Simulation summary

crystal  case  method  remark  result
oxidative addition Co(CH2CHCH2)(CO)2(g) + CH4(g) → CoH(CH2CHCH2)(CH3)(CO)2(g)  -  r²SCAN-D4//ωB97X-D3(BJ)  the same calculation in ωB97M-V missed its lab check on transition metals' reaction enthalpies; a species has a lower, rearranged form; the path may end in a higher isomer of the product  ΔH_r(T = 298 K) 97.5 kJ mol⁻¹
amorphous Ga-Zn oxide (Ga:Zn = 1:1)  Zn atom (bonded to 4 O; 3.43 Å from the defect) at interstitial H (charge +1; as a hydroxyl; nearest metals Zn at 2.2 Å, Ga at 2.3 Å, Zn at 2.4 Å, Zn at 2.6 Å and Ga at 2.6 Å)  DFT-r2SCAN  such values missed their lab check; a learned potential made the glass  ⁶⁷Zn NMR quadrupolar coupling parameter C_Q -18.5 MHz; electric field gradient asymmetry parameter 0.02
bixbyite In2O3  Mn_In, indium site with C2 site symmetry, charge +2, 2 unpaired electrons, no scattering by free carriers, 1e20 defects per cm³  HSE06 (partly with r²SCAN force constants) + T-matrix and Boltzmann transport  the same calculation in r2SCAN missed its lab check on dopants that give free carriers; leaves out scattering by the defect's spin or reorientation  LTC at 300 K with the defect modelled solely by its mass difference ΔM 12.5 W/m-K
reaction RuCl4* + H* → RuCl3* + HCl* on the Al/Ru-terminated RuAl(110) surface  -  RPBE//rev-vdW-DF2  only an estimate, as no saddle converged  E_act vs. separately adsorbed reactants 2.25 eV